First-principles data

decomposition of adsorbed BHN(C(CH<sub>3</sub>)(NCH<sub>3</sub>))(CH<sub>3</sub>) to adsorbed N,N'-dimethylacetamidinate and adsorbed BH over Cu(111), Me-amd: N,N'-dimethylacetamidinate by harmonic transition-state theory on rev-vdW-DF2 (remark: this method missed its lab check on barriers) → log10 of the forward rate constant in s⁻¹ (200 °C) 1.6, log10 of the forward rate constant in s⁻¹ (300 °C) 3.6, log10 of the forward rate constant in s⁻¹ (400 °C) 5.1, log10 of the backward rate constant in s⁻¹ (300 °C, per site at unit coverages) 10.2
amorphous InGaZnO<sub>4</sub> cooled from the melt at 270 K/ps, O atom (bonded to 1 In and 2 Ga; 3.17 Å from the defect) at an O vacancy (charge +2; the missing O was bonded to 1 In, 1 Ga and 2 Zn; nearest metals In at 2.2 Å, Ga at 2.4 Å, Zn at 2.4 Å, Zn at 2.5 Å and In at 3.6 Å) by LAK on r2SCAN geometries (remark: such values missed their lab check; a learned potential made the glass) → quadrupole coupling C_Q of ¹⁷O 5.67 MHz
wurtzite AlN:Be (6.25% of cation sites) with compensating N vacancies (2.08% of N sites), cell and ions relaxed to zero stress, single Al<sub>45</sub>Be<sub>3</sub>N<sub>47</sub> SQS cell by PBEsol → longitudinal sound speed along c at open circuit 10.62 km/s
Si-I, nearest-neighbor S<sub>Si</sub>–Cl<sub>i</sub> pair, charge 0, spin 1/2, about Cs symmetry, nucleus: Si with 4 Si at 2.35 to 2.36 Å, 5.61 Å from the atom with the most spin, mean of 2 alike by DD-PBE0 on HSE06 geometries (remark: the isotropic part lacks core polarization) → isotropic ²⁹Si hyperfine coupling a -35.5 MHz, axial ²⁹Si hyperfine coupling b (A∥ = a + 2b) -1.75 MHz
a-In-Zn-O (In:Zn = 1:2) containing an O_i defect, at a site where it rests at charge 0 as a peroxide ion, with O bonded to Zn at 1.95 Å, Zn at 2.30 Å, In at 2.31 Å, and O bonded to Zn at 1.93 Å, Zn at 2.11 Å, Zn at 2.41 Å by HSE06 (relaxed in HSE06) (remark: a learned potential made the glass; not checked against measurements, and a related check on crystals missed; the RPA puts such levels lower in energy; one site in one model) → transition level below conduction band (0/-2) 0.57 eV
H-free amorphous silicon oxycarbide with 9 at.% C (Si<sub>42</sub>C<sub>10</sub>O<sub>64</sub> model), one HF molecule, bottleneck of one cell, ring = 7 Si + 7 O, d(bottleneck center–nearest atom) = 2.3 Å in the unperturbed host, guest–host d<sub>min</sub> = 1.57 Å for H···O by r2SCAN+rVV10 (remark: not checked against measurements; the glass is a bond-switching model; for the intact gas, which may also react with the glass) → barrier to permeation (highest point of the easiest path through the glass, relative to the free gas) -0.07 eV, barrier to diffusion (highest point of the easiest path through the glass, relative to the lowest site) 0.46 eV, zero-point correction to the barrier to permeation 0.08 eV
a-Al<sub>2</sub>O<sub>3</sub> with a surface OH coverage of 7.2 per nm², reaction [C2H3O2]* + Mo(PhEt)2 → [C2H3O2]Mo(PhEt)* + PhEt (Mo(PhEt)2 = bis(ethylbenzene)molybdenum) at a full inhibitor layer of acetic acid (bound by AcOH + OH* → C2H3O2* + H2O; 5.4 per nm²), less one molecule per cell,, simulation cell cross-section 1.11 nm² by optB88-vdW//r2SCAN+rVV10 (remark: not checked against measurements; one patch of a glass that a learned potential made; the reference layer relaxed to a lower form; the slab has a lower form) → reaction energy (from the separated reactants to the separated products) 0.90 eV
a Ga dangling bond (backed by three N) with Ge in place of the Ga near the interface of SiO2 on the polar faces of GaN, 0.7 Å into the GaN from interface 1, the Ga face, (0001), of GaN against SiO2 by HSE06 (remark: one site in one model) → net spin moment (charge state +1) 1 μB, length of the Ge atom's shortest bond, to N (charge state +1) 1.873 Å, intrinsic atomic orbital (IAO) charge of the Ge atom (charge state +1) 1.01 e, largest Hirshfeld spin of one atom, on Ge (charge state +1) 0.53 μB
CoSi<sub>2</sub>, type A step (close-packed edge, {100}-type riser) between (111) terraces, fluorite structure, unreconstructed, terrace ending in a whole Si-Co-Si layer, one layer high, from the vicinal (335) surface with terraces 11.9 Å wide, second lowest-energy edge termination in PBEsol at midway chemical potentials, whose least coordinated atom is Si with 5 neighbours, stoichiometric, for the Si atom with 8 neighbours within 2.76 Å by PBEsol → outward displacement from the bulk site (normal to the vicinal surface) 0.06 Å, mean change in its bond lengths from the bulk 0.3 %
boron-doped amorphous silica (4 B per 15 Si, Si<sub>30</sub>B<sub>8</sub>O<sub>72</sub> supercell), reaction Si-O + H2O → Si-OH + H-O of one molecule with one Si-O bond, one scissile bond of 1.62 Å selected for a low-lying transition state, with 4 O around the target Si and 2 Si around the leaving O, whose other bond is at 149° to it by r2SCAN+rVV10 (remark: barely checked against measurements; the glass is a bond-switching model; probably about 0.2 eV too low, to judge by coupled cluster on molecules) → transition-state energy (relative to the free gas and the empty glass) 0.60 eV, activation barrier (from the molecule's lowest state beside the bond) 0.83 eV
CH3NH adsorbed on Ru(10-11) by optB88-vdW//rev-vdW-DF2 (remark: the same calculation in rev-vdW-DF2 missed its lab check) → formation energy (against CH4(g), NH3(g) and H2(g)) -0.20 eV
BN (F-43m, cubic), point defect Va<sub>B</sub>, charge -2, spin 1/2, about C3v symmetry, nucleus: B with 4 N at 1.56 to 1.57 Å, 2.86 Å from the atom with the most spin, mean of 3 alike by r2SCAN on HSE06 geometries → quadrupole coupling eQVzz/h of ¹¹B 0.09 MHz, net spin on the atom (in its Voronoi cell) -0.002 electrons
zinc-blende InP (F-43m), C on In's site by r2SCAN+rVV10 with HSE06 band edges (remark: this method missed its lab check on levels) → zero phonon line (hole capture at charge 0) 0.87 eV
isolated Si atom on suspended monolayer h-BN with one N monovacancy, the relaxed defect's two sides differ, and one is called the upper, where it lands from above by RPBE-D3(0) on r2SCAN+rVV10 geometries → net spin moment 1 μB
bare W(110), MoO2Cl2 adsorbed on a full inhibitor layer of butylphosphonic acid (bound by BuPO3H2 → PC4H10O3* + ½ H2; 5.4 per nm²), less one molecule per cell,, 1.48 nm² cell by r2SCAN+rVV10 (remark: it binds more strongly between the inhibitors; the adsorbed precursor is ionized, so this holds only at about one per cell; the reference layer relaxed to a lower form) → shortest distance from the molecule's Mo to an inhibitor's H 2.99 Å, height of the precursor's Mo above the undisturbed layer's top heavy atom -0.1 Å, net Bader charge of the adsorbed molecule -0.75 e
SiOCN (amorphous, 11 at% H, model formula Si<sub>40</sub>O<sub>40</sub>N<sub>18</sub>C<sub>10</sub>H<sub>14</sub>), reaction Si-C + H2 → Si-H + H-C of one molecule with one Si-C bond, at one 1.99 Å bond picked for a low transition state, with the attacked Si bonded to 2 O, 1 N and 1 C, and the leaving C to 4 Si at angles of 101°, 109° and 119° to the bond by r2SCAN+rVV10 (remark: the glass is a bond-switching model; other bonds change too) → zero-point correction to the transition-state energy (relative to the free gas and the empty glass) 0.19 eV